Simulation summary

| Formula | Theory | Computed bandgap [eV] |
|---|---|---|
| PKU-5 (Al4B6O15) | HSE | 7.38 |